Computed values

We ran mBEEF on a (110) film of MgLaYAl (about 8 Å thick) and found that its density of states within about 0.2 eV of the Fermi level is 0.748 states/eV per atom.